crystal, system, method, remark, infrared intensity per cell for polarization perpendicular to the surface [km/mol]
α-cristobalite SiO2(101) with a single-silanol density of 4.9 nm⁻², "band of the bend of OH bonded to Si (mixed with the Si-O stretch of OH bonded to Si; motion of the slab's own bonds; 2 modes per cell) at the reacting site before the step O-H* + SiMe3(OMe) → O-SiMe2(OMe)* + CH4, 1.6 nm² cell", rev-vdW-DF2, not checked against measurements, 16